Calculated properties

Rh4Ni5 (I4/mmm)
functional: PBEsol+DMFT
largest long-lived d-shell local moment in the paramagnetic state: 0.277 Bohr magnetons
instantaneous d-shell moment (maximum over sites): 1.281 Bohr magnetons
quasiparticle mass renormalisation: 1.716

Au-Ag compound AuAg8 (I4/mmm, No. 139), (100) slab, 8.6 Å slab
functional: GAM
mean density of states in a window of roughly ±0.2 eV centred on EF: 0.312 states/eV per atom

BaPdS2 (barium palladium sulfide) (Cmcm, No. 63), (110) slab, 17.0 Å slab
functional: HSEsol
computed band gap: 1.52 eV

HfNi2B2 (hafnium nickel boride) (I4/mmm, No. 139), titanium-on-hafnium substitution (Ti_Hf), 1 in every 5 substituted
functional: DFT-r2SCAN
substitution energy: 0.38 eV

ZnGa2Se3Te (C2)
functional: DFT-PBEsol
atomic volume: 25.2 Å3/atom

Ta-Rh compound TaRh (P2/m, No. 10), (001) slab, 4.5 Å slab
functional: r2SCAN+SOC
surface energy: 2.24 J m-2

AgSi2As3 (Cc, No. 9)
functional: SG4
computed band gap: 0.00 eV

Zr5Rh4Cu (P4/mmm), (110) surface, 7.0 Å film
functional: HISS
mean density of states in a window of roughly ±0.2 eV centred on EF: 0.422 states/eV per atom

Hf-Fe-Ir compound Hf2FeIr (Fm-3m, No. 225), titanium-on-hafnium substitution (Ti_Hf), 1 in every 16 substituted
functional: PET-OMat-S (machine-learned potential)
substitution energy: 0.20 eV

Mg-Pd-Au compound Mg2PdAu8 (C2/m, No. 12)
functional: r2SCAN+SOC
remark: doubtful: it includes the strain energy of another functional's geometry
ΔHf: -0.35 eV/atom

Ti-Ta-Ru compound Ti4TaRu5 (P4/mmm, No. 123), (110) slab, 6.5 Å slab
functional: DFT-r2SCAN
work function Φ: 4.62 eV

NaFeP (sodium iron phosphide) (P4/nmm, No. 129), (100) slab, 11.3 Å slab
functional: DFT-HSE06
magnetic moment per atom: 0.99 μB per atom